First-principles data

According to r²SCAN, a neutral Ca vacancy in Sr3CaZn2 [P4/mmm] (24-atom cell) has an average outward displacement of the defect's nearest neighbors of -0.002 Å and a maximum host-atom displacement of 0.027 Å.

According to HSE03, AgSr₄ [I4/m] has a density of electronic states g(E) within roughly 0.2 eV on either side of the Fermi level of 1.073 states/eV per atom.

At the HSE level, the (010) surface of Pt2B [Pnnm] (13.9 Å film) (remark: doubtful: it includes the strain energy of another functional's geometry) shows a surface energy of 2.1 J/m^2.

According to r²SCAN, a neutral Si vacancy (next to 2 Ge, 2 Mo, 2 Si and 2 Ta) in TaMo3Ge4Si4 [Pm] (24-atom cell, from the pure elements) has a formation enthalpy of 2.9 eV.

At the r²SCAN level, Al at the Sn position (AlSn) in SnGe₅Si₂ [I4̄] (1 of 5 replaced) shows a lattice parameter a of 5.705 Å, a c-axis length of 11.37 Å, an average of the 4 shortest interatomic distances from the doping site of 2.473 Å and an atomic volume change ΔΩ/Ω_0 of -0.916 %.

According to r²SCAN, Ni₂CoV [P4/mmm] has a ρ_calc of 8.788 g/cm3, a mean nearest-neighbour (NN) spacing of 2.437 Å, an average distance d_avg from Co to the 12 nearest atoms of 2.477 Å and an average distance d_avg from Ni to the 12 nearest atoms of 2.477 Å.

At the HSE level, Ag at the Rh position (AgRh) (11-fold site) in Rh₆ScP₄ [P6̄] (1 of 18 replaced) shows a ΔE_sub of 2.3 eV.

At the rev-vdW-DF2 level, the SnNbY(100) surface [P4/nmm] (t_film = 10.4 Å) (remark: doubtful) shows a density of electronic states g(E) within roughly 0.2 eV on either side of the Fermi level of 0.929 states/eV per atom.

According to GGA-PBEsol, Cl at the O position (ClO) in scandium monoxide (ScO) [P6₃/mmc] (1 of 18 replaced) has a ΔE_sub of 5.3 eV.

At the LDA level, the neutral Rb self-interstitial (Rbᵢ) in PdRb₂Cl₃I [Amm2] (28-atom supercell, referenced to the pure elements) (remark: doubtful: it includes the strain energy of another functional's geometry) shows a formation enthalpy of -2.2 eV.

According to DD-r2SCANH, Al₅Ga₃P₈ [Amm2] has a calculated maximum bandgap in the neighbourhood of the Fermi energy of 2.472 eV and a calculated HOMO-LUMO energy gap ΔE_HL of 2.472 eV.

At the rev-vdW-DF2 level, neutral interstitial H (Hᵢ) in Hg₄SSe₂Te [I4̄2m] (32-atom supercell, referenced to the pure elements) shows a formation enthalpy of 0.5 eV.

At the BEEF-vdW level, a (100)-oriented slab of CoCdOS (approximately 11 Å thick, indexed in the ordered unit cell, with Ca on the outermost Cd sites) (remark: doubtful: the cells may differ in a second way, such as a distortion that only some of them made, so their differences needn't come from the stated change) shows a total magnetic moment per atom of 0.6 μB/atom.

At the GGA-PBEsol level, the (101) facet of magnesium indium selenide (MgIn₂Se₄) [I4̄2m] (t_film = 10.3 Å) shows an ionisation energy of 5.8 eV.

According to MEAM (force field), TiV2 [I4/mmm] (remark: doubtful: it relaxed to a cell whose proportions differ from the given one's by over 8%) has a C44 of 105.5 GPa, a Poisson's ratio (Voigt–Reuss–Hill average) of 0.256, a longitudinal wave speed c_L in a polycrystal of 7.169 km s⁻¹, a S-wave velocity of the polycrystalline material of 4.106 km s⁻¹ and a Debye temperature Θ_D from the average sound velocity of 548.2 K.

At the r²SCAN level, a (100)-oriented slab of Zn₂Mg₂Ca₃ (approximately 11 Å thick, indexed in the ordered unit cell, with In on the outermost Mg sites) shows a density of electronic states g(E) within roughly 0.2 eV on either side of the Fermi level of 0.757 states/eV per atom.

According to r²SCAN, the AuMoV₂(110) surface [P4/mmm] (t_film = 11.0 Å) has a density of electronic states g(E) within roughly 0.2 eV on either side of the Fermi level of 1.068 states/eV per atom.

According to HSEsol, the Pd₁₂W(001) surface [Im3̄] (t_film = 3.7 Å) has a vacuum work function of 4.7 eV.

At the PET-MAD-S 1.6 (machine-learned potential) level, PbInBa₂P [P2₁/m] shows a softest optical mode frequency at q = 0 (negative if unstable) of 36.47 cm⁻¹.

According to r²SCAN, a neutral Co-on-Fe antisite defect (CoFe) (next to 3 Co, 7 Fe and 4 Ge) in CoFe₄Ge₂ [R3̄m] (28-atom simulation cell) has an average outward displacement of the defect's nearest neighbors of -0.008 Å and a maximum host-atom displacement of 0.046 Å.

At the GGA-PBEsol level, Al₄Mo [I4/m] (remark: without LO-TO splitting) shows a highest Γ-point phonon frequency of 376 cm⁻¹.

According to r²SCAN, Ti at the Al position (TiAl) in AlAgMg₂Te₄ [I4̄2m] (1 of 5 replaced) has a total spin magnetic moment of the cell of 1 μ_B and a highest spin magnetic moment among all atomic sites of 0.976 μ_B.

According to MS0, Nb3TaC3 [Cmcm] has a density of electronic states g(E) within roughly 0.4 eV on either side of the Fermi level of 0.437 states/eV per atom.

At the PET-OMAD-S (machine-learned potential) level, a neutral Zr vacancy (VZr) in Zn₆NbZr [P4/mmm] (32-atom supercell, referenced to the pure elements) shows a formation enthalpy of 2.8 eV.

At the LDA level, Zr substituting for Sc in La3ScZn4 [P4/mmm] (1 in 4) (remark: doubtful: it includes the strain energy of another functional's geometry) shows a ΔE_sub of 0.3 eV.

At the r²SCAN level, Cu at the Pd position (CuPd) in Ga₄Ag₂PdBa [R3̄m] (1 of 4 replaced) shows a lattice parameter a of 4.402 Å, a c-axis length of 29.50 Å, an average of the 8 shortest interatomic distances from the doping site of 2.688 Å and an atomic volume change ΔΩ/Ω_0 of -0.396 %.

At the r²SCAN level, a neutral Zn vacancy (VZn) in Al₄ZnAg₃Ba₂ [P4̄m2] (40-atom simulation cell) shows an average outward displacement of the defect's nearest neighbors of 0.010 Å and a maximum host-atom displacement of 0.134 Å.

According to SCAN+rVV10, a neutral Y-on-In antisite defect (YIn) in In₃Au₂PtY₃ [P31m] (27-atom supercell, referenced to the pure elements) (remark: doubtful: it includes the strain energy of another functional's geometry) has a formation enthalpy of 0.3 eV.

At the r2SCAN+D3(BJ) level, a free-standing 2D crystal of ReW₂S₅Se [Cm] (1 monolayer) shows a mean nearest-neighbour (NN) spacing of 2.397 Å, a height difference Δz between the highest and lowest atoms of 3.228 Å, a lattice parameter a of 3.180 Å and a b-axis lattice constant of 16.85 Å.

At the HISS level, monoclinic dysprosium niobate shows a total magnetic moment per atom of 0.8 μB/atom.

According to r²SCAN, a neutral Nb vacancy (VNb) (site 1 of 2) in Nb₂TaK₃O₉ [Pm] (30-atom simulation cell) (remark: doubtful: the moment doesn't fit the electron count, so bands are partly filled on this k-mesh) has a total spin magnetic moment of the cell of 4.875 μ_B and a highest spin magnetic moment among all atomic sites of 1.003 μ_B.

At the r2SCAN+rVV10 level, a neutral Ti-on-Mo antisite defect (TiMo) (site 2 of 2) in Mo₃TiTe₈ [Cm] (24-atom simulation cell) shows a density of electronic states g(E) within roughly 0.4 eV on either side of the Fermi level of 0.433 states/eV per atom.